At the PBEsol level, iron replacing cobalt in hexagonal RhCo [#187] (1 out of 18) shows a near-Fermi-level density of states (DOS, window half-width ≈ 0.4 eV) of 1.249 states/eV per atom, a spin polarisation of the electronic states near the Fermi level of -4.69 %, a total spin moment per cell of 42.32 Bohr magnetons and a highest spin moment of any atom of 2.749 Bohr magnetons.
At the r2SCAN level, WSiGe [Pmmn] shows a near-Fermi-level density of states (DOS, window half-width ≈ 0.4 eV) of 0.162 states/eV per atom.
At the rev-vdW-DF2 level, lanthanum replacing platinum in trigonal HfPtSe4 [#164] (1 out of 4) (remark: doubtful) shows a near-Fermi-level density of states (DOS, window half-width ≈ 0.4 eV) of 0.244 states/eV per atom.
According to r2SCAN, zirconium replacing titanium in tetragonal TiSb2 (titanium diantimonide) [#140] (1 out of 8) has a near-Fermi-level density of states (DOS, window half-width ≈ 0.4 eV) of 0.364 states/eV per atom.
According to MS2, monoclinic ZrNb2CN2 [#12] has a near-Fermi-level density of states (DOS, window half-width ≈ 0.4 eV) of 0.364 states/eV per atom.
At the rSCAN level, tetragonal Cu2OSe [#115] shows a near-Fermi-level density of states (DOS, window half-width ≈ 0.4 eV) of 0.400 states/eV per atom.
At the PW91 level, PdSbSe [P213] shows a near-Fermi-level density of states (DOS, window half-width ≈ 0.4 eV) of 0.384 states/eV per atom.
At the PBE+D3(BJ) level, phosphorus replacing selenium in 1T-tantalum diselenide (biaxial ε∥ = -2.25% on (0001), 5.56% P) shows a near-Fermi-level density of states (DOS, window half-width ≈ 0.4 eV) of 0.449 states/eV per atom.
At the r2SCAN level, TiTaSi4 [P-1] shows a near-Fermi-level density of states (DOS, window half-width ≈ 0.4 eV) of 0.384 states/eV per atom.
At the r2SCAN level, Ga substituting for Ge in A15 Mo3Ge [Pm-3n] (25% Ga) shows a near-Fermi-level density of states (DOS, window half-width ≈ 0.4 eV) of 0.478 states/eV per atom.
At the r2SCAN level, tellurium replacing sulfur in lautite (CuAsS) [#62] (1 out of 8) shows a near-Fermi-level density of states (DOS, window half-width ≈ 0.4 eV) of 0.090 states/eV per atom.
According to r2SCAN, a neutral germanium antisite on the aluminum site in tetragonal LaAlGe (lanthanum aluminum germanide) [#109] (calculated in a cell of 30 atoms) has a near-Fermi-level density of states (DOS, window half-width ≈ 0.4 eV) of 0.318 states/eV per atom.
At the PBEsol level, Ni substituting for Pt in L12 YPt3 [Pm-3m] (1 in 24) (remark: doubtful) shows a near-Fermi-level density of states (DOS, window half-width ≈ 0.4 eV) of 0.627 states/eV per atom.
According to PBEsol+D3(BJ), silicon replacing phosphorus (site 3 of 3) in orthorhombic Ga3BP3Sb [#25] (1 out of 12) has a near-Fermi-level density of states (DOS, window half-width ≈ 0.4 eV) of 0.083 states/eV per atom.
At the r2SCAN level, palladium replacing cobalt in D019 WCo3 (1 out of 18) shows a near-Fermi-level density of states (DOS, window half-width ≈ 0.4 eV) of 0.601 states/eV per atom, a spin polarisation of the electronic states near the Fermi level of -1.06 %, a total spin moment per cell of 11.03 Bohr magnetons and a highest spin moment of any atom of 0.982 Bohr magnetons.
At the PBEsol level, a neutral silicon vacancy (5-fold site) in tetragonal BaMg2Zn2Si3 [#115] (calculated in a cell of 32 atoms) shows a near-Fermi-level density of states (DOS, window half-width ≈ 0.4 eV) of 0.219 states/eV per atom.
At the PBE level, cubic Ti4Co7Ge6 [#229] (remark: doubtful: the average over energy may be far from the value at the Fermi level itself, and can even change the other way) shows a near-Fermi-level density of states (DOS, window half-width ≈ 0.4 eV) of 0.692 states/eV per atom.
According to optB88-vdW, N substituting for S (next to 3 Ta) in TaMoS2Se2 [P3m1] (1 in 8) (remark: doubtful) has a near-Fermi-level density of states (DOS, window half-width ≈ 0.4 eV) of 0.353 states/eV per atom.
At the PBE level, rhombohedral Ni4AgCuSn2 [#166] shows a near-Fermi-level density of states (DOS, window half-width ≈ 0.4 eV) of 0.576 states/eV per atom.
According to LDA, phosphorus replacing carbon (6-fold site) in rhombohedral Ti4C3 [#166] (1 out of 12) has a near-Fermi-level density of states (DOS, window half-width ≈ 0.4 eV) of 0.646 states/eV per atom.
According to optB86b-vdW, lithium replacing palladium (4-fold site) in tetragonal LaPd2Sb2 [#129] (dopant: Li, 25%) (remark: doubtful: the average over energy may be far from the value at the Fermi level itself, and can even change the other way) has a near-Fermi-level density of states (DOS, window half-width ≈ 0.4 eV) of 0.384 states/eV per atom.
At the rSCAN level, platinum replacing nickel in tetragonal NiCuAl2 [#123] (dopant: Pt, 25%) shows a near-Fermi-level density of states (DOS, window half-width ≈ 0.4 eV) of 0.240 states/eV per atom.
According to PBEsol, a neutral silicon antisite on the titanium site in orthorhombic TiSi (titanium monosilicide) [#65] (calculated in a cell of 32 atoms) has a near-Fermi-level density of states (DOS, window half-width ≈ 0.4 eV) of 0.605 states/eV per atom.
At the PBEsol level, copper replacing zinc in cubic Ni3Zn [#221] (dopant: Cu, 25%) shows a near-Fermi-level density of states (DOS, window half-width ≈ 0.4 eV) of 1.257 states/eV per atom, a spin polarisation of the electronic states near the Fermi level of -32.84 %, a total spin moment per cell of 4.705 Bohr magnetons and a highest spin moment of any atom of 0.400 Bohr magnetons.
According to PBEsol, a neutral Zn vacancy in C15 HfZn2 [Fd-3m] (24-atom cell) (remark: doubtful) has a near-Fermi-level density of states (DOS, window half-width ≈ 0.4 eV) of 0.938 states/eV per atom.
According to LAK, cubic Fe3GeC [#221] has a near-Fermi-level density of states (DOS, window half-width ≈ 0.4 eV) of 0.643 states/eV per atom.
According to PBE, orthorhombic Hf3TiC4 [#65] has a near-Fermi-level density of states (DOS, window half-width ≈ 0.4 eV) of 0.153 states/eV per atom.
According to PBE+D2, orthorhombic AgCu2Sn [#38] has a near-Fermi-level density of states (DOS, window half-width ≈ 0.4 eV) of 0.264 states/eV per atom.
At the PBE level, a neutral magnesium vacancy (site 2 of 2) in orthorhombic Mg3FeB8 [#65] (calculated in a cell of 24 atoms) shows a near-Fermi-level density of states (DOS, window half-width ≈ 0.4 eV) of 0.342 states/eV per atom, a spin polarisation of the electronic states near the Fermi level of -11.80 %, a total spin moment per cell of 2.787 Bohr magnetons and a highest spin moment of any atom of 1.523 Bohr magnetons.
According to r2SCAN, neutral interstitial carbon in Nb2AlC MAX phase [#194] (calculated in a cell of 32 atoms) has a near-Fermi-level density of states (DOS, window half-width ≈ 0.4 eV) of 0.351 states/eV per atom.
According to r2SCAN, a neutral iron vacancy in orthorhombic iron ditelluride (calculated in a cell of 24 atoms) has a near-Fermi-level density of states (DOS, window half-width ≈ 0.4 eV) of 0.369 states/eV per atom.
According to PBE, N substituting for C in Hf2CH [R-3m] (1 in 7) has a near-Fermi-level density of states (DOS, window half-width ≈ 0.4 eV) of 0.437 states/eV per atom.